First-principles data

When the Co-Al compound Co2Al in Cmcm is calculated with r2SCAN, the average Co Bader charge is -0.96 e and the average Al Bader charge is 1.91 e.

When Ag2Au5Sb in Cmmm is calculated with r2SCAN, the average Ag Bader charge is 0.24 e, the average Au Bader charge is -0.20 e and the average Sb Bader charge is 0.52 e.

When Sr5Ti5O13 (strontium titanium oxide) in P-1 is calculated with r2SCAN+U, the average Sr Bader charge is 1.59 e, the average Ti Bader charge is 2.00 e and the average O Bader charge is -1.38 e.

We ran r2SCAN on the Cr-Pd-Au compound CrPd3Au2 in Cmmm and found that its average Cr Bader charge is 1.06 e, its average Pd Bader charge is -0.15 e and its average Au Bader charge is -0.30 e.

We ran r2SCAN on La12Ni6Ga in Im-3 and found that its average La Bader charge is 0.87 e, its average Ni Bader charge is -1.36 e and its average Ga Bader charge is -1.80 e.

When Li3Mg5PbSb3 (lithium magnesium lead antimonide) in R3m is calculated with r2SCAN+rVV10, the average Li Bader charge is 0.87 e, the average Mg Bader charge is 1.54 e, the average Pb Bader charge is -2.98 e and the average Sb Bader charge is -2.44 e.

We ran r2SCAN on VRuB (vanadium ruthenium boride) in P-62m and found that its average V Bader charge is 1.27 e, its average Ru Bader charge is -0.54 e and its average B Bader charge is -0.73 e.

We ran r2SCAN on the Sr-In compound Sr3In2 in C2/c and found that its average Sr Bader charge is 1.23 e and its average In Bader charge is -1.85 e.

We ran r2SCAN on the Ta-Al compound TaAl7 in Fm-3m and found that its average Ta Bader charge is -0.59 e and its average Al Bader charge is 0.08 e.

When Cu3Ir3S8 (copper iridium sulfide) in R-3m is calculated with r2SCAN, the average Cu Bader charge is 0.65 e, the average Ir Bader charge is 0.67 e and the average S Bader charge is -0.49 e.

When Y2Pd6B (yttrium palladium boride) in R-3m is calculated with r2SCAN, the average Y Bader charge is 1.79 e, the average Pd Bader charge is -0.62 e and the average B Bader charge is 0.14 e.

When Cs2KSb2Cl9 in P-3m1 is calculated with r2SCAN+rVV10, the average Cs Bader charge is 0.88 e, the average K Bader charge is 0.92 e, the average Sb Bader charge is 1.67 e and the average Cl Bader charge is -0.67 e.

When the Zr-Rh-Au compound Zr2RhAu in P4/mmm is calculated with r2SCAN, the average Zr Bader charge is 1.50 e, the average Rh Bader charge is -1.59 e and the average Au Bader charge is -1.41 e.

We ran r2SCAN on PbZr3O8 (lead zirconium oxide) in I-42m and found that its average Pb Bader charge is 2.19 e, its average Zr Bader charge is 2.70 e and its average O Bader charge is -1.29 e.

We ran r2SCAN+rVV10 on CsLaHgCl6 (cesium lanthanum mercury chloride) in P-31c and found that its average Cs Bader charge is 0.90 e, its average La Bader charge is 2.13 e, its average Hg Bader charge is 0.97 e and its average Cl Bader charge is -0.67 e.

We ran r2SCAN+rVV10 on Cs2TlAg2Br7 (cesium thallium silver bromide) in I4/mmm and found that its average Cs Bader charge is 0.85 e, its average Tl Bader charge is 0.76 e, its average Ag Bader charge is 0.64 e and its average Br Bader charge is -0.53 e.

When Fe2Rh5Ge (iron rhodium germanide) in Pbam is calculated with r2SCAN, the average Fe Bader charge is 0.78 e, the average Rh Bader charge is -0.41 e and the average Ge Bader charge is 0.47 e.

We ran r2SCAN on ScAu in Pm-3m and found that its average Sc Bader charge is 1.66 e and its average Au Bader charge is -1.66 e.

When Bi2NiMnO6 (bismuth nickel manganese oxide) in P21/c is calculated with r2SCAN+U, the average Bi Bader charge is 1.99 e, the average Ni Bader charge is 1.35 e, the average Mn Bader charge is 1.98 e and the average O Bader charge is -1.22 e.

We ran r2SCAN on the Ca-Pd-Sn compound CaPd2Sn2 in C2/m and found that its average Ca Bader charge is 1.46 e, its average Pd Bader charge is -0.82 e and its average Sn Bader charge is 0.09 e.

When BaAgCdCl6 (barium silver cadmium chloride) in C2 is calculated with r2SCAN+rVV10, the average Ag Bader charge is 0.87 e, the average Ba Bader charge is 1.65 e, the average Cd Bader charge is 1.23 e and the average Cl Bader charge is -0.62 e.

When Y2FePdC in P4/mmm is calculated with r2SCAN, the average Y Bader charge is 1.73 e, the average Fe Bader charge is 0.04 e, the average Pd Bader charge is -1.62 e and the average C Bader charge is -1.86 e.

We ran r2SCAN+rVV10 on NaZnSbSe3 in P21/m and found that its average Na Bader charge is 0.87 e, its average Zn Bader charge is 0.76 e, its average Sb Bader charge is 1.06 e and its average Se Bader charge is -0.90 e.

When C14H12O8SZn in P2/c is calculated with r2SCAN+rVV10, the average Zn Bader charge is 1.41 e, the average H Bader charge is 0.29 e, the average C Bader charge is 0.20 e, the average O Bader charge is -1.29 e and the average S Bader charge is 2.66 e.